DFT results

formula	method	remark	reaction energy (each species adsorbed separately) [eV]
decomposition of surface-bound SiSiSi to surface-bound Si$_2$ and silicon adatom on Ru(10-15)	RPBE//rev-vdW-DF2	not checked against measurements; an adsorbate's atoms are at most weakly bonded to each other	-0.18
reaction Mo(CH2CHCH2)(Cp)* → Mo(CH2CHCH2)* + (Cp)* on Mo(321)	rev-vdW-DF2	this method puts whole depositions too far uphill	-0.23